First-principles data

crystal  system  theory  mean bond length ⟨Co–Br⟩ [Å]  ⟨r(Co–OH2)⟩ [Å]  number of H-bonds donated by the solute to the outer waters  n_HB accepted from outer-shell waters
aqueous [CoBr(H2O)5]⁺  octahedral, quartet  B3LYP-D4/C-PCM with 12 explicit outer waters  2.640  2.146  10  6